When Ru2PdNiSiGe3 [Cm] is calculated with GAM (remark: doubtful: it includes the strain energy of another functional's geometry), the mixing energy relative to Ru2PdNiGe4 and Ru2PdNiSi4 in the Pm structure is 16.86 meV/atom.